formula & symmetry & case & functional & change in cell volume [%] \\
\hline
Ru2CoNi2Si10 & R3m, no. 160 & at 12 GPa & DFT-r2SCAN & -5.594 \\